A Gd<sub>In</sub> center in InAs (electrically neutral) was studied in PBEsol (remark: the host's gap nearly or wholly closes in this functional), where its Gd–As bond-stretching stiffness for each of the 4 As atoms closest to Gd equals 6.0 eV/Å².